Calculated properties

When substitutional N on the C site in 4H-carborundum (polytype: 4H, site: C (hexagonal), charge: +1 e) is calculated with r2SCAN, the minimum principal value of the onsite force-constant tensor Φ$_{ii}$ of the nitrogen atom is 18.3 eV/Å², the intermediate principal value of the onsite force-constant tensor Φ$_{ii}$ of the nitrogen atom is 18.4 eV/Å² and the on-site IFC of N (stiffest axis) is 18.4 eV/Å².